{"formula": "chalcopyrite copper gallium sulfide", "case": "germanium incorporated on the sulfur sublattice (GeS), 1 out of 16", "xc": "r2SCAN meta-GGA", "lattice parameter a [Å]": 5.320, "lattice constant c [Å]": 10.63, "average of the 4 shortest interatomic distances from the doping site [Å]": 2.394, "ΔV_atom/V_atom [%]": 1.169}
{"formula": "NbRbCs2OF5", "sg": "I4mm, tetragonal", "xc": "r2SCAN meta-GGA", "lattice parameter a [Å]": 6.674, "lattice constant c [Å]": 9.358, "density [g/cm³]": 4.424, "average nearest-neighbor distance [Å]": 2.310, "minimum nearest-neighbour distance [Å]": 1.781}
{"formula": "CaSrNF", "sg": "R3m, rhombohedral", "xc": "HSE06 hybrid DFT", "lattice parameter a [Å]": 3.645, "lattice constant c [Å]": 17.94, "density [g/cm³]": 3.877, "average nearest-neighbor distance [Å]": 2.513, "minimum nearest-neighbour distance [Å]": 2.424}
{"formula": "AuRuNb6", "sg": "Pm-3, cubic", "case": "copper incorporated on the ruthenium sublattice (CuRu), 1 out of 4", "xc": "r2SCAN meta-GGA", "lattice parameter a [Å]": 5.176, "average of the 12 shortest interatomic distances from the doping site [Å]": 2.881, "ΔV_atom/V_atom [%]": -0.167}
{"formula": "W3MoS2Te6", "sg": "Pmm2", "xc": "r²SCAN+rVV10", "lattice parameter a [Å]": 3.439, "b-axis lattice constant [Å]": 13.98, "lattice constant c [Å]": 5.963}
{"formula": "CoNi2Al4", "sg": "R-3m", "xc": "r2SCAN meta-GGA", "lattice parameter a [Å]": 4.003, "lattice constant c [Å]": 19.39}
{"formula": "ordered Ge0.875Si0.125", "sg": "Pm, monoclinic", "case": "phosphorus incorporated on the germanium sublattice (PGe) (site 7 of 7), 1 out of 28", "xc": "r2SCAN meta-GGA", "lattice parameter a [Å]": 6.546, "b-axis lattice constant [Å]": 3.981, "lattice constant c [Å]": 6.863, "average of the 4 shortest interatomic distances from the doping site [Å]": 2.402, "ΔV_atom/V_atom [%]": -0.226}
{"formula": "Zn3Ir3Mg2", "sg": "Amm2, orthorhombic", "xc": "r2SCAN meta-GGA", "lattice parameter a [Å]": 2.867, "b-axis lattice constant [Å]": 11.83, "lattice constant c [Å]": 7.008}